DFT results

wurtzite GaN [P63mc], interstitial F, charge 0, spin 1/2, about Cs symmetry, nucleus: Ga with 1 F at 1.87 Å and 3 N at 1.90 to 1.92 Å, 3.03 Å from the atom with the most spin by PBEsol on HSE06 geometries (remark: this charge is never the stable one) -> ⁶⁹Ga quadrupole coupling constant 68.8 MHz, Voronoi spin population of the atom 0.001 electrons
β-gallia, Vac_Ga, charge -2, spin 1/2, on the Ga site with 4 O at a mean 1.84 Å, about Cs symmetry, nucleus: Ga with 6 O at 1.91 to 2.11 Å, 1.98 Å from the atom with the most spin, mean of 2 alike by PBEsol on HSE06 geometries (remark: the state is in doubt) -> ⁶⁹Ga quadrupole coupling constant 11.1 MHz, Voronoi spin population of the atom -0.006 electrons